Fe<sub>3</sub>Pt<sub>4</sub>Co in I4/mmm by PBEsol (remark: not the ground state; doubtful) => density 15.71 g/cc, average distance from each atom to its closest neighbor 2.648 Å, cell parameter a 3.783 Å, lattice parameter c 14.87 Å, ⟨d⟩ from the Fe site to its 12 NNs 2.661 Å